DFT results

tetragonal FePd3Cu3Al [#115], biaxially strained by +0.8% in the (001) plane; DFT-PBEsol; volume: 13.0 A^3/atom
monoclinic ordered Ge0.5SiSn0.5C [#8]; PET-OMAD-S (machine-learned potential); volume: 15.0 A^3/atom